First-principles data

At the PBE level, Nd$_{3}$Co$_{4}$Ga$_{4}$ [No. 217] shows a formation enthalpy of -0.4 eV/atom. According to HSE06@PBE, ReW$_2$NbS$_8$ [No. 25] has a calculated energy gap of 1.1 eV. At the PBE level, ordered AgCl$_{0.5}$Br$_{0.5}$ [No. 38] (remark: doubtful: it relaxed to a cell whose proportions differ from the given one's by over 8%) shows an average volume per atom of 24 Å³ per atom. At the HSE06@PBE level, Li2ClI [R-3m] (-3.6% biaxial strain in the (10-10) plane) shows a calculated min. direct gap of 4.089 eV.